{"formula": "rhombohedral tin platinum selenide SnPt2Se6", "sg": "R-3", "xc": "GGA-PBE", "remark": "doubtful: it includes the strain energy of another functional's geometry", "ΔEf [eV/atom]": -0.36}